DFT results

At the DFT-HSE06 level, a complex of an Y substitutional on La and a F substitutional on O in hexagonal La2O3 (in its lowest form at each charge) (remark: not checked against measurements) shows a (−/+) thermodynamic transition level above the valence band edge of 5.01 eV, a rate of change with pressure of ET − EV for the (+1/-1) level of 32 meV/GPa and a d[EC − ε(+1/-1)]/dP of -27 meV/GPa.
According to r2SCAN+rVV10 on r2SCAN geometries, Ag_i in a-SiBCN:H (8% H) (mean over cells' lowest sites) (remark: not checked against measurements; the glass is a bond-switching model; the guest binds to a flaw of the glass in some cells; a charge between them is left out, as it didn't stay on the guest) has a (−/+) thermodynamic transition level above the valence band edge of 1.05 eV.
At the DFT-r2SCAN level, a complex of a S substitutional on O and a S substitutional on O in beta-Ga2O3 (in its lowest form at each charge) (remark: the pair may not be bound; its two charges lie on unlike sites or axes; not checked against measurements) shows a (0/2+) thermodynamic transition level above the valence band edge of 1.24 eV, a rate of change with pressure of ET − EV for the (+2/0) level of 10 meV/GPa and a d[EC − ε(+2/0)]/dP of 35 meV/GPa.
At the DD-r2SCAN level, a Cl substitutional on O in C-type O3Y2 (net spin 1 μB at charge 0 and 2 μB at charge -1) shows a (−/0) thermodynamic transition level above the valence band edge of 5.89 eV and a (−/0) thermodynamic transition level below the conduction band edge of 0.93 eV.
At the DFT-HSE06 level, a Sr substitutional on As in monoclinic As2Se3 [P21/c] (on the 4e site with 3 Se neighbours at a mean 2.42 Å) (remark: a charge may not be stable; not checked against measurements) shows a (−/+) thermodynamic transition level above the valence band edge of 0.94 eV and a (−/+) thermodynamic transition level below the conduction band edge of 1.10 eV.
At the r2SCAN with HSE06 band edges level, a Mn interstitial in ordered Hf0.5Zr0.5O2 [P-1] (an ordered alloy) (remark: a lower state may be missing; less sure for a partly filled d or f shell; a charge may not be stable; the host's gap may be too narrow) shows a (0/+) thermodynamic transition level above the valence band edge of 4.45 eV, a (0/+) thermodynamic transition level below the conduction band edge of 0.92 eV, a (−/0) thermodynamic transition level above the valence band edge of 4.63 eV and a (−/0) thermodynamic transition level below the conduction band edge of 0.75 eV.
At the DFT-HSE06 level, a W substitutional on Be in wurtzite BeO [P63mc] (remark: spin-orbit coupling matters here, and is left out; less sure for a partly filled d or f shell; the host's gap may be too narrow) shows a (3−/2−) thermodynamic transition level above the valence band edge of 8.35 eV, a (3−/2−) thermodynamic transition level below the conduction band edge of 1.22 eV, a (4−/3−) thermodynamic transition level above the valence band edge of 8.66 eV and a (4−/3−) thermodynamic transition level below the conduction band edge of 0.90 eV.
According to DD-r2SCAN, a S vacancy in zinc-blende SZn [F-43m] (net spin 1 μB at charge -1 and 0 μB at charge -2) has a (2−/−) thermodynamic transition level above the valence band edge of 3.37 eV and a (2−/−) thermodynamic transition level below the conduction band edge of 0.56 eV.
According to DD-r2SCAN, a complex of a Ga vacancy and a Fe substitutional on Ga in wurtzite GaN [P63mc] (net spin 5 μB at charge -1 and 6 μB at charge -2) (remark: may be a broken-symmetry spin state; the spin is unsure) has a (2−/−) thermodynamic transition level above the valence band edge of 2.07 eV and a (2−/−) thermodynamic transition level below the conduction band edge of 1.62 eV.
At the DFT-HSE06 level, an Ir substitutional on Pb in macedonite (O3PbTi) (remark: spin-orbit coupling matters here, and is left out; less sure for a partly filled d or f shell; a charge may not be stable; the host's gap is unsure) shows a (2+/3+) thermodynamic transition level above the valence band edge of 0.10 eV and a (2+/3+) thermodynamic transition level below the conduction band edge of 3.02 eV.
According to DFT-r2SCAN, a Ca substitutional on Sn in rutile O2Sn [P42/mnm] (net spin 1 μB at charge -1 and 0 μB at charge -2) (remark: this method missed its lab check) has a (2−/−) thermodynamic transition level above the valence band edge of 0.50 eV and a (2−/−) thermodynamic transition level below the conduction band edge of 1.27 eV.
According to DD-RSH-CAM, interstitial Cl in ZrSiO4 [I41/amd] (remark: a lower state may be missing; this method missed its lab check) has a (3+/4+) thermodynamic transition level above the valence band edge of 1.42 eV, a (3+/4+) thermodynamic transition level below the conduction band edge of 6.58 eV, a (+/3+) thermodynamic transition level above the valence band edge of 2.73 eV, a (+/3+) thermodynamic transition level below the conduction band edge of 5.26 eV, a (0/+) thermodynamic transition level above the valence band edge of 3.49 eV and a (0/+) thermodynamic transition level below the conduction band edge of 4.51 eV.
According to DFT-HSE06, a Se substitutional on O in hafnon (HfO4Si) (remark: the host's gap may be too narrow) has a (2+/4+) thermodynamic transition level above the valence band edge of 1.90 eV, a (2+/4+) thermodynamic transition level below the conduction band edge of 5.34 eV, a (2−/0) thermodynamic transition level above the valence band edge of 5.89 eV and a (2−/0) thermodynamic transition level below the conduction band edge of 1.35 eV.
According to DFT-HSE06, a Bi substitutional on C in CN4Si2 [Aea2] (remark: spin-orbit coupling matters here, and is left out; the carriers may be the host's own; a charge may not be stable; the host's gap may be too narrow; this method missed its lab check) has a (2−/−) thermodynamic transition level above the valence band edge of 4.69 eV, a (2−/−) thermodynamic transition level below the conduction band edge of 1.09 eV, a (3−/2−) thermodynamic transition level above the valence band edge of 5.09 eV and a (3−/2−) thermodynamic transition level below the conduction band edge of 0.70 eV.
At the DFT-r2SCAN level, an Os substitutional on Ga in cubic AsGa (in its lowest form at each charge) shows a (0/+) thermodynamic transition level above the valence band edge of 0.69 eV, a rate of change with pressure of ET − EV for the (+1/0) level of -5 meV/GPa and a d[EC − ε(+1/0)]/dP of 116 meV/GPa.
At the DFT-r2SCAN level, Zn on In's site next to a vacancy of In in bixbyite In2O3 [Ia-3] (on the In site with 6 O neighbours at a mean 2.18 Å and the In site with 6 O neighbours at a mean 2.19 Å, net spin 0 μB at charge -2 and 1 μB at charge -3, in a metastable form at charge -2) (remark: one charge is never the lowest (negative U); the pair isn't bound at some charges; this method missed its lab check) shows a (3−/2−) thermodynamic transition level above the valence band edge of 1.37 eV and a (3−/2−) thermodynamic transition level below the conduction band edge of 0.30 eV.
At the DD-RSH-CAM level, Mn on Zr's site in Pb2ZrTiO6 [R3m] (remark: less sure for a partly filled d or f shell; this method missed its lab check) shows a (0/3+) thermodynamic transition level above the valence band edge of 0.50 eV, a (0/3+) thermodynamic transition level below the conduction band edge of 3.91 eV, a (−/0) thermodynamic transition level above the valence band edge of 0.95 eV, a (−/0) thermodynamic transition level below the conduction band edge of 3.47 eV, a (2−/−) thermodynamic transition level above the valence band edge of 1.60 eV and a (2−/−) thermodynamic transition level below the conduction band edge of 2.82 eV.
At the r2SCAN+rVV10 with HSE06 band edges level, a Mo interstitial in zinc-blende CdTe [F-43m] (remark: a lower state may be missing; spin-orbit coupling matters here, and is left out; less sure for a partly filled d or f shell; a charge may not be stable; an unsure finite-size correction) shows a (2+/3+) thermodynamic transition level above the valence band edge of 0.17 eV and a (2+/3+) thermodynamic transition level below the conduction band edge of 1.40 eV.
At the DFT-HSE06 level, Os on Ga's site in zinc-blende GaP [F-43m] (net spin 2 μB at charge -1 and 3 μB at charge -2) (remark: the spin is unsure) shows a (2−/−) thermodynamic transition level above the valence band edge of 1.97 eV and a (2−/−) thermodynamic transition level below the conduction band edge of 0.29 eV.
According to HSEsol, a complex of a Si vacancy and an O vacancy in alpha-quartz O2Si [P3221] (in its lowest form at each charge) (remark: not checked against measurements) has a (−/0) thermodynamic transition level above the valence band edge of 3.94 eV.
At the r2SCAN with HSE06 band edges level, interstitial Mn in BN [F-43m] (remark: a lower state may be missing; less sure for a partly filled d or f shell; a charge may not be stable; the host's gap may be too narrow) shows a (0/+) thermodynamic transition level above the valence band edge of 4.87 eV, a (0/+) thermodynamic transition level below the conduction band edge of 0.92 eV, a (−/0) thermodynamic transition level above the valence band edge of 5.11 eV and a (−/0) thermodynamic transition level below the conduction band edge of 0.68 eV.
According to r2SCAN+rVV10 + spin-orbit coupling, Te on S's site beside a vacancy of S across the layer in free-standing monolayer 2H-MoS2 (remark: such values missed their lab check) has a (0/+) thermodynamic transition level above the valence band edge of -0.26 eV, a (0/+) thermodynamic transition level below the conduction band edge of 1.99 eV, a Fermi-level position of the +1/0 charge-state transition, with the vacuum level as zero of -6.39 eV, a (−/0) thermodynamic transition level above the valence band edge of 1.52 eV, a (−/0) thermodynamic transition level below the conduction band edge of 0.21 eV and a Fermi-level position of the 0/-1 charge-state transition, with the vacuum level as zero of -4.61 eV.
At the DFT-HSE06 level, a N substitutional on O in baddeleyite (O2Zr) (on the O site with 3 Zr neighbours at a mean 2.09 Å, net spin 0 μB at charge +3 and 1 μB at charge +2, in a metastable form at charge +2) (remark: one charge is never the lowest (negative U); the spin is unsure) shows a (2+/3+) thermodynamic transition level above the valence band edge of 1.64 eV and a (2+/3+) thermodynamic transition level below the conduction band edge of 3.65 eV.
According to DFT-HSE06, Ir on Al's site in InAlP2 [P-4m2] (remark: spin-orbit coupling matters here, and is left out; less sure for a partly filled d or f shell; a lower state may be missing) has a (0/+) thermodynamic transition level above the valence band edge of 0.60 eV, a (0/+) thermodynamic transition level below the conduction band edge of 1.66 eV, a (−/0) thermodynamic transition level above the valence band edge of 1.26 eV and a (−/0) thermodynamic transition level below the conduction band edge of 1.01 eV.